Calculations on wurtzite CdSe with PBEsol (remark: without LO-TO splitting) yield a highest-frequency Γ mode without LO–TO splitting of 185 1/cm.